Li2Tl2GeTe4 (Fmm2) | r²SCAN+rVV10 | E_f -0.5 eV atom⁻¹
Ra2Mn2Bi2O (P63/mmc) | r²SCAN+rVV10 | E_f -1.2 eV atom⁻¹
NdFeCoSi2 (I-4m2) | DFT-r2SCAN | E_f -0.6 eV atom⁻¹
La3ZnSn2 (Pnma) | r²SCAN+rVV10 | E_f -0.8 eV atom⁻¹
Ga4SnSb2Te (I-42m) | r²SCAN+rVV10 | E_f -0.2 eV atom⁻¹
Ca3Ga4O9 (Cmm2) | r²SCAN0 | E_f -2.6 eV atom⁻¹
Nb2Rh5 (Cmmm) | DFT-r2SCAN | E_f -0.6 eV atom⁻¹
NaInSe2 (I-42d) | r²SCAN+rVV10 | E_f -1.0 eV atom⁻¹
gamma-Ca2SiO4 (Pnma) | r²SCAN+U | E_f -3.4 eV atom⁻¹ [measured: formation enthalpy -2316.2 kJ/mol (olivine, 298.15 K)]
GdIrGe2 (Immm) | DFT-r2SCAN | E_f -0.8 eV atom⁻¹
LiZr2Rh3 (P-3m1) | DFT-r2SCAN | E_f -0.8 eV atom⁻¹
Nd3Mg4Ge (I4/mcm) | DFT-r2SCAN | E_f -0.2 eV atom⁻¹
Ca4GdSe5 (I4/mmm) | DFT-r2SCAN | E_f -2.3 eV atom⁻¹
ZnSc2Se4 (Fd-3m) | DFT-r2SCAN | E_f -1.6 eV atom⁻¹
La4Co2Sn5 (C2/m) | DFT-r2SCAN | E_f -0.7 eV atom⁻¹
Ba4Sn2Bi5 (I4/mmm) | r²SCAN+rVV10 | E_f -0.6 eV atom⁻¹